First-principles data

BaBe2Cl6 (P-1) was studied in r²SCAN+rVV10, where its volumetric mass density equals 2.90 g/cm^3, its energy relative to competing phases equals 39 meV per atom and its E_coh per atom equals 4.10 eV atom⁻¹.